{"compound": "normal As-As bond with an extra H atom near the Al2O3/In0.5Ga0.5As(001) interface with As termination", "system": "1.2 Å deep in In0.5Ga0.5As, measured from interface 2, its As-terminated (001) bottom face adjoining Al2O3", "method": "r2SCAN", "remark": "one site in one model; a metastable level in HSE06; includes a wider rearrangement of the stack; the same calculation in HSE06 missed its lab check", "trap energy ET − EV for the 0/-1 transition, with respect to the In0.5Ga0.5As valence band [eV]": 0.09}